Calculated properties

r²SCAN ΔSCF gives a Zn atom (neighbours O at 1.97, 1.97, 1.98 and 2.11 Å; nearest metal Zn at 2.79 Å; 2.51 Å from the defect) at an O vacancy (charge +2; the missing O was bonded to 1 In and 3 Zn; nearest metals Zn at 1.8 Å, Zn at 2.4 Å, Zn at 2.5 Å, Zn at 2.9 Å and In at 3.2 Å) in amorphous multicomponent oxide with In, Ga and Zn cations in a mole ratio of 5:1:6 (remark: not checked against measurements; a learned potential made the glass; without the cell's charged background, about 0.2 eV higher per unit of positive charge) a core-level Zn 2p binding-energy shift (relative to its element's mean in the defect-free film) of 0.05 eV.

HSE06 ΔSCF on r²SCAN geometries predicts that a Zn atom (neighbours O at 1.90, 1.96, 2.00, 2.14 and 2.46 Å; nearest metal In at 2.90 Å) in amorphous multicomponent oxide with In, Ga and Zn cations in a mole ratio of 10:1:1 (defect-free, quenched sample 1) (remark: not checked against measurements; a learned potential made the glass) has a core-level Zn 2p binding-energy shift (relative to its element's mean in the defect-free film) of -0.20 eV.

r²SCAN ΔSCF predicts that a Zn atom (neighbours O at 1.92, 1.99, 2.02 and 2.22 Å; nearest metal In at 2.95 Å) in reduced-density amorphous InGaZnO4 (ρ = 5.53 g cm⁻³) (defect-free, quenched sample 2) (remark: not checked against measurements; a learned potential made the glass) has a core-level Zn 2p binding-energy shift (relative to its element's mean in the defect-free film) of 0.00 eV.

PBEsol ΔSCF on r²SCAN geometries gives a Hg dopant on a Zn site (Hg_Zn) in wurtzite zinc oxide (space group P63mc, no. 186) (charge 0, atom: Zn with 4 O at 1.97 to 1.99 Å, 5.2 Å from the defect) (remark: such values missed their lab check, which had only other elements) a core-level Zn 2p binding-energy shift (relative to the perfect crystal) of 0.04 eV.

r²SCAN ΔSCF gives a Zn atom (neighbours O at 1.91, 1.99 and 2.03 Å; H at 1.72 Å; nearest metal Ga at 3.12 Å; 1.72 Å from the defect) at an O vacancy holding one H (charge +1; as H on metal; the missing O was bonded to 1 In and 2 Ga; nearest metals Zn at 2.0 Å, In at 2.3 Å, Ga at 2.7 Å, Ga at 3.1 Å and Ga at 3.4 Å) in amorphous multicomponent oxide with In, Ga and Zn cations in a mole ratio of 1:4:1 (remark: not checked against measurements; a learned potential made the glass; includes a lasting rearrangement of the glass; without the cell's charged background, about 0.2 eV higher per unit of positive charge) a core-level Zn 2p binding-energy shift (relative to its element's mean in the defect-free film) of 0.17 eV.

r²SCAN ΔSCF gives a Zn atom (with a share of the trapped electrons; neighbours O at 1.93, 2.02 and 2.13 Å; nearest metal Ga at 2.35 Å; 3.72 Å from the defect) at interstitial H (charge -1; as a hydroxyl; nearest metals Ga at 2.4 Å, Zn at 2.4 Å, Ga at 2.7 Å, Ga at 2.9 Å and Ga at 2.9 Å) in amorphous ternary oxide containing gallium and zinc in a mole ratio of 2 to 1 (remark: not checked against measurements; a learned potential made the glass; metals trap two of the electrons, and in HSE06 such forms are almost never as stable as charge +1; includes a lasting rearrangement of the glass; without the cell's charged background, about 0.2 eV higher per unit of positive charge) a core-level Zn 2p binding-energy shift (relative to its element's mean in the defect-free film) of -0.15 eV.

r²SCAN ΔSCF on HSE06 geometries predicts that a Zn atom (bonded to 4 O at 1.94 to 2.00 Å; 4.1 Å from the defect's centre; 3.1 Å into the amorphous InGaZnO4 from the interface) at a Ga vacancy with added H (charge -2; 2.9 Å into the amorphous InGaZnO4 from the interface) in a stack of amorphous SiO2 on amorphous InGaZnO4 (remark: atoms' shifts narrowly missed their lab check; one small model of the interface; includes a wider rearrangement of the stack) has a core-level Zn 2p binding-energy shift (relative to the same atom without the defect) of -0.86 eV.

r²SCAN ΔSCF gives a Zn atom (with a share of the trapped electrons; neighbours O at 1.91, 2.01 and 2.04 Å; nearest metal Ga at 2.50 Å; 3.28 Å from the defect) at interstitial H (charge -1; as a hydroxyl; nearest metals Zn at 2.5 Å, Zn at 2.5 Å, Zn at 2.5 Å, Zn at 2.6 Å and Zn at 3.1 Å) in amorphous multicomponent oxide with In, Ga and Zn cations in a mole ratio of 1:1:4 (remark: not checked against measurements; a learned potential made the glass; metals trap two of the electrons, and in HSE06 such forms are almost never as stable as charge +1; without the cell's charged background, about 0.2 eV higher per unit of positive charge) a core-level Zn 2p binding-energy shift (relative to its element's mean in the defect-free film) of -0.06 eV.